Calculated properties

We ran rigid-ion Morse (force field) on MgZnO2 (R-3m) (-1.2% uniaxial strain parallel to [0001]) and found that its E_strain is 1.178 meV atom⁻¹ and its uniaxial stress (+ tensile, − compressive) is -3.360 GPa.
We ran Stillinger-Weber (force field) on Hg3Zn2Se2Te3 (R3m) and found that its VRH shear modulus G is 17.71 GPa, its E_VRH is 47.50 GPa, its single-crystal elastic constant C11 is 70.33 GPa, its single-crystal elastic constant C12 is 36.63 GPa, its single-crystal elastic constant C13 is 37.47 GPa and its single-crystal elastic constant C33 is 86.70 GPa.
We ran DFT (PBEsol) on bismuth oxytelluride (I4/mmm) and found that its lowest Γ-point phonon frequency excluding acoustic modes (imaginary reported as negative) is 54.75 cm-1.
We ran WC on Ca2ZrHfO6 (P4mm) (remark: doubtful: it includes the strain energy of another functional's geometry) and found that its relative total energy (P4/mmm phase taken as zero) is -56.74 meV atom⁻¹.